At the optPBE-vdW level, YLu3Cu4C4 (space group I-42m, No. 121) (remark: doubtful: it includes the strain energy of another functional's geometry) shows an alloy formation enthalpy from the P42/mmc parent compounds YCuC and LuCuC of 0.791 meV/atom.